Calculated properties

orthorhombic Hf<sub>0.5</sub>Zr<sub>0.5</sub>O<sub>2</sub>(100) film on an amorphous SiO<sub>2</sub> substrate, Hf atom (bonded to 1 H at 1.96 Å and 6 O at 1.97 to 2.80 Å; bonded to the added H; 1.3 Å into the orthorhombic Hf0.5Zr0.5O2 from the interface) at an O vacancy with added 2 H (charge 0; 0.3 Å into the amorphous SiO2 from the interface) in a stack by HSE06 ΔSCF (remark: atoms' shifts narrowly missed their lab check; one small model of the interface; the alloy is an ordered stand-in; atoms move off their sites; the frozen core made Hf's shifts 21% too large in test molecules) => ΔE<sub>B</sub>(Hf 4f) relative to the same atom in the defect-free system -0.19 eV
β-Ga2O3 (C2/m), vanadium (V, which isn't a vacancy) on Ga's site, on the Ga site with 6 O neighbours at a mean 2.00 Å, net spin 1 μB at charge +1 and 2 μB at charge 0 by DD-r2SCAN (remark: such values missed their lab check) => PL FWHM (0 K, electron capture, initial charge +1) 0.63 eV
TiO<sub>2</sub> in the rutile structure with Sb on 1 of the Ti sites and N on 1 of the O sites in 16 formula units, lowest arrangement found, stress-free, space group Fmm2 by r2SCAN+rVV10 (remark: not checked against measurements) => calculated bandgap 1.96 eV
gaseous YCl2(OtBu), name: (tert-butoxo)dichloroyttrium by G0W0@ωB97X-D3(BJ)//ωB97X-D3(BJ) (remark: not checked against measurements) => BE of occupied level 13 (levels counted from the highest, degeneracies grouped) 22.7 eV, BE of occupied level 14 (levels counted from the highest, degeneracies grouped) 23.5 eV, BE of occupied level 15 (levels counted from the highest, degeneracies grouped) 23.7 eV, BE of occupied level 16 (levels counted from the highest, degeneracies grouped) 24.8 eV, BE of occupied level 17 (levels counted from the highest, degeneracies grouped) 29.7 eV, BE of occupied level 18 (levels counted from the highest, degeneracies grouped) 33.4 eV
titanium boride (TiB<sub>2</sub>) (P6/mmm), Be diffusion by exchange with a vacancy, on Ti's site, paired with a vacancy of Ti by optB86b-vdW on r2SCAN geometries (remark: not checked against measurements; activation energies built on it missed their lab check) => E<sub>m</sub> in the (001) plane 4.72 eV, E<sub>m</sub> (3D), upper bound 8.53 eV, maximum saddle-point energy of the dopant-moving jumps, with the lowest dopant–vacancy pair as zero 4.72 eV
amorphous InGaZn<sub>4</sub>O<sub>7</sub> with an amorphous Al<sub>2</sub>O<sub>3</sub> overlayer, added N atom (bonded to 3 Al at 1.85 to 1.91 Å and 1 Zn at 2.04 Å; 2.4 Å into the amorphous Al2O3 from the interface) at an O vacancy with 2 N in place of 2 O beside it (charge 0; 1.3 Å into the amorphous Al2O3 from the interface) in a stack by r2SCAN ΔSCF on HSE06 geometries (remark: atoms' shifts narrowly missed their lab check; one small model of the interface; includes a wider rearrangement of the stack; atoms move off their sites) => core-level N 1s binding energy (on a scale that puts the mean O 1s line of the amorphous Al2O3 at 531 eV, calibrated to one measured line of each element) 395.47 eV
Ta at the coincidence interface of Rh(111) with β-Si3N4(0001), one solute atom per 1.56 nm², matched at 25:3 surface cells, rotated by 30°, Si3N4 strained by 2% and 2% by PBEsol (remark: not checked against measurements; an idealized interface, with no sites tried inside the Si3N4) => ΔE<sub>seg</sub> for the most stable segregation site, bulk Rh substitutional reference (negative = attractive) -0.54 eV
aluminum nitride (AlN), Ni atom occupying an Al lattice site, charge -2, spin 1/2, about Cs symmetry, nucleus: Al with 4 N at 1.82 to 1.93 Å, 3.05 Å from the atom with the most spin by r2SCAN on HSE06 geometries => ²⁷Al quadrupolar coupling constant -7.27 MHz, Voronoi atomic spin population ρ 0.001 electrons
WC (P-6m2), Pd on W's site by PBEsol on r2SCAN geometries (remark: not checked against measurements) => dissolution energy of Pd with elemental bulk Pd and W as reference states 3.60 eV
hydroxyl-terminated α-Al<sub>2</sub>O<sub>3</sub>(0001) (15.3 μ-OH/nm²), band of the bend of OH bonded to two Al and Ru (the 2nd highest in wavenumber of 3 such; one mode per cell) at the reacting site after the step O-H* + RuCp2 → O-Ru(C5H5)* + CpH, 1.4 nm² cell by rev-vdW-DF2 (remark: not checked against measurements; the product may have lower forms) => I<sub>IR</sub> per cell (E ⊥ surface) 17 km/mol
initially clean Mo(110) with 3.6 S atoms added per nm², recoil ejection of Mo from the surface, kick along the outward normal to the Mo atom, which has 10 Mo-Mo and 1 Mo-S bonds to the surface and lies 1.68 Å below the highest atom, 0.84 nm² cell at 0 K, one trajectory after a recoil of 8.081 eV by r2SCAN molecular dynamics => maximum restoring force on the Mo atom 3.22 eV/Å, outward z-displacement of Mo at max. force 0.74 Å, θ<sub>exit</sub> (from the surface normal, as the Mo comes clear) 9 deg, kinetic energy of Mo parallel to the surface at the moment of escape 0.01 eV, E<sub>k</sub>(slab) when the Mo gets clear of the surface 0.33 eV, largest slab-atom displacement at the moment the ejected Mo comes clear 0.34 Å
polar orthorhombic Hf<sub>0.25</sub>Zr<sub>0.75</sub>O<sub>2</sub> (space group 29) with cation-site Y at 6.25% and compensating O vacancies on 1.56% of the O sublattice, stress-free, one quasi-random Zr23Hf7Y2O63 cell by HSE06 on r2SCAN+rVV10 geometries (remark: not checked against measurements) => calculated bandgap (counting any defect levels) 4.91 eV
amorphous HfO<sub>2</sub> surface with OH at an areal density of 6.7 nm⁻², Si atom (bonded to 4 Br, and to 2 O of the surface) of intact adsorbed SiBr4, coverage 0.84 per nm² by HSE06 ΔSCF on r2SCAN+rVV10 geometries (remark: not checked against measurements; one small patch, and a learned potential made the glass; at best metastable, as a reacted form is lower) => Si 2p3/2 CLS relative to Si coordinated to 4 Br in an isolated SiBr<sub>4</sub> molecule -2.15 eV
three-step thermal ALD of Rh on Rh(111) using MeCpRh(CHD), then O<sub>3</sub>, then H<sub>2</sub>, doses: 10 Pa for 2 s then 100 Pa for 10 s then 100 Pa for 10 s, with 5 s purges, chd: 1,3-cyclohexadiene by a mean-field microkinetic model on optB88-vdW//rev-vdW-DF2 (worse than guessing on published processes) (remark: this model missed its lab check; the model has no sink for the precursor's carbon, so any that stays limits growth) => lower bound of the atomic layer deposition temperature window, scanned over 50–400 °C 100 °C
diamond cubic Si (Fd-3m), Au on Si's site next to Se on Si's site, charge +2, spin 1/2, about Cs symmetry, nucleus: Si with 4 Si at 2.35 to 2.36 Å, 3.76 Å from the atom with the most spin, mean of 2 alike by r2SCAN on HSE06 geometries (remark: the isotropic part lacks core polarization) => ²⁹Si a<sub>iso</sub> -19.9 MHz, silicon-29 dipolar hyperfine coupling constant (A∥ − A<sub>iso</sub>)/2 -4.70 MHz
the reaction Ir(C2H4)* → Ir* + C2H4* on Ir(100) by RPBE//rev-vdW-DF2 (remark: an earlier saddle may be higher) => reaction barrier measured from the adsorbed reactant 1.00 eV
non-crystalline Ga-Zn oxide of metal composition Ga:Zn = 1:2, O atom (bonded to 4 Zn; 3.62 Å from the defect) at interstitial H (charge -1; as H on metal; nearest metals Ga at 1.7 Å, Zn at 1.7 Å, Ga at 2.6 Å, Zn at 2.9 Å and Zn at 3.3 Å) by HSE06 on r2SCAN geometries (remark: such values missed their lab check; a learned potential made the glass; usually not the lowest form at this charge) => ¹⁷O quadrupolar coupling constant C_Q -2.55 MHz
PtAl2 (Fm-3m), fluorite-type structure, in tension along [210], other stresses relaxed by PBEsol (remark: the same calculation in r2SCAN missed its lab check; in r2SCAN an instability sets in before the peak) => ideal strength in tension (first peak of the true stress vs. strain curve) 26.5 GPa
3C-SiC (F-43m), Mn on Si's site, 3C polytype, charge 0, spin 3/2, about Cs symmetry, nucleus: Si with 4 C at 1.85 to 1.89 Å, 3.13 Å from the atom with the most spin by PBEsol on HSE06 geometries (remark: the isotropic part lacks core polarization) => ²⁹Si a<sub>iso</sub> -10.5 MHz, silicon-29 dipolar hyperfine coupling constant (A∥ − A<sub>iso</sub>)/2 -0.78 MHz
gaseous MgH(NiPr2), name: (diisopropylamido)hydridomagnesium by ωB97M-V//ωB97X-D3(BJ) => E(cation//cation) − E(cation//neutral) -0.26 eV
non-crystalline In-Zn oxide of metal composition In:Zn = 1:1, Zn atom (bonded to 4 O; 2.85 Å from the defect) at an O vacancy holding two H (charge +2; as one H on metal and a hydroxyl; the missing O was bonded to 3 In and 1 Zn; nearest metals Zn at 1.8 Å, In at 2.2 Å, In at 2.3 Å, In at 2.8 Å and In at 3.0 Å) by LAK on r2SCAN geometries (remark: such values missed their lab check; a learned potential made the glass) => C_Q(⁶⁷Zn) 11.4 MHz
(101) surface of α-cristobalite SiO<sub>2</sub> with a single-silanol density of 4.9 nm⁻², O atom (in C12H21O5Ti; bonded to C and Ti; accepting an H bond from O; one of 2 alike) of the adsorbed product of the step O-Ti(C5Me5)(OMe)2* + O3 → O-Ti(OMe)2(C5Me5O3)* (earlier: Ti(C5Me5)(OMe)3 binds at O-H and loses OMe as MeOH), coverage 0.61 per nm² by HSE06 ΔSCF on r2SCAN+rVV10 geometries (remark: not checked against measurements; the product may have lower forms) => core-level O 1s binding-energy shift (relative to O bonded to C and Ti in gaseous Ti(C5Me5)(OMe)3) 0.92 eV
vapor-phase conversion of CuI and Al(CH<sub>3</sub>)<sub>2</sub>Cl into CuCl and Al(CH<sub>3</sub>)<sub>2</sub>I by exchange of ligands by collision-limit rate theory on PBE0-D3(BJ)//ωB97X-D3(BJ) (remark: not checked against measurements; no saddle was found, and the real rate may be far lower; the pair may be trapped as a complex) => upper-bound log₁₀[k<sub>∞</sub>(100 °C)/(cm³ molec⁻¹ s⁻¹)] -17.3, upper-bound log₁₀[k<sub>∞</sub>(200 °C)/(cm³ molec⁻¹ s⁻¹)] -15.6, upper-bound log₁₀[k<sub>∞</sub>(300 °C)/(cm³ molec⁻¹ s⁻¹)] -14.5, upper-bound log₁₀[k<sub>∞</sub>(400 °C)/(cm³ molec⁻¹ s⁻¹)] -13.7
pristine Ru(0001), band of the symmetric N-C stretch of CH3 bonded to N (4 modes per cell) at the reacting site after the step Hf(NMe2)4 → Hf(NMe2)3* + NMe2*, 1.0 nm² cell by PBEsol (remark: the product may have lower forms) => average interatomic distance in the bonds that stretch 1.454 Å
amorphous multicomponent oxide with In, Ga and Zn cations in a mole ratio of 1:4:1, O atom (neighbours Ga at 1.86 Å (which has 5 O), Ga at 1.88 Å (5 O), Ga at 1.91 Å (5 O)), defect-free, quenched sample 7, 1 eV broadening, energy scale calibrated to ZnO's measured peak by r2SCAN with a full core hole (remark: not checked against measurements; a learned potential made the glass) => O K-edge absorption cross section at the 1st of 2 peaks 1.16 Mb, cross section at the 2nd of 2 maxima in the O K-edge NEXAFS 0.49 Mb
conversion of adsorbed Hf(NH)F3 to adsorbed Hf(HF)NF2 on the Hf/N-terminated HfN(100) surface by RPBE//rev-vdW-DF2 (remark: this method puts whole depositions too far uphill) => reaction energy at infinite separation of the adsorbed species 2.79 eV
SiH3CH3 adsorbed on Si-terminated CoSi2(111) precovered with 1.3 iPr-amd per nm², 1.49 nm² cell, iPr-amd: N,N'-diisopropylacetamidinate by rev-vdW-DF2 => q<sub>ads</sub> (Bader) 0.00 e, change in surface work function after adsorption -0.03 eV, highest harmonic vibrational frequency of the adsorbate 3033 cm⁻¹
titanium silicide (TiSi) (Pnma), He diffusing interstitially, at the highest saddle for diffusion along [010], He next to 2 Ti and 2 Si by r2SCAN => lower vibrational energy ħω of He perpendicular to the migration path (host atoms fixed) 85 meV, higher He vibrational frequency ħω normal to the jump path in a rigid host lattice 105 meV
(10-14) NiCl<sub>2</sub> with one additional NiCl<sub>2</sub> unit, reaction Ni(DME)* + 2 Cl* → NiCl2(DME)(g) (DME = 1,2-dimethoxyethane) at the added Ni atom (originally bonded to 4 Cl), 1.44 nm² cell by RPBE//r2SCAN+rVV10 (remark: not checked against measurements) => E<sub>des</sub> of the etch product -0.02 eV
diamond-cubic Ge (Fd-3m), N on Ge's site next to Sn on Ge's site, at the measured lattice, charge +1, C3v symmetry, local vibrational mode: the 2nd highest of 2, 2-fold degenerate by r2SCAN => fractional contribution of the defect's nitrogen atom to the kinetic energy of the mode 0.91, mode KE fraction on one Ge at 2.11 Å from defect N (max. of 3 values) 0.02, 2nd largest fractional contribution to the mode kinetic energy among the 3 Ge neighbours 2.11 Å away from the N of the defect 0.02, kinetic energy fraction of the mode localised on the 3rd largest contributor of the 3 Ge neighbours at 2.11 Å from the defect N 0.02
interstitial Cl in amorphous In-Ga oxide (In:Ga = 1:2), at a site where it rests at charge -1 as a chloride ion, with Cl bonded to Ga at 2.18 Å, Fermi level at the conduction band minimum, against ½Cl2 by DD-PBE0 (remark: a learned potential made the glass; not checked against measurements; one site in one model; includes a lasting rearrangement of the glass) => E<sub>form</sub>, charge state -1 -1.14 eV
the reaction Al(dmap)I* → Al(dmap)* + I* on Al/Cu-terminated θ-CuAl2(101), dmap: 1-dimethylamino-2-propoxide by harmonic transition-state theory on r2SCAN+rVV10//rev-vdW-DF2 (remark: the same calculation in rev-vdW-DF2 missed its lab check on barriers) => log10 of the rate constant of the forward reaction in s⁻¹ at 200 °C 9.1, log10 of the rate constant of the forward reaction in s⁻¹ at 300 °C 9.7, log10 of the rate constant of the forward reaction in s⁻¹ at 400 °C 10.2, log10(k<sub>rev</sub>/s⁻¹) at 300 °C, per site at unit coverages 8.7